DFT results

Formula, Space group, System, Theory, Remark, "Mean in-plane stress, positive in tension [GPa]"
wurtzite zinc sulfide, #186, "-3.6% biaxial strain parallel to (11-20), zero out-of-plane strain", revPBE, doubtful, -6.360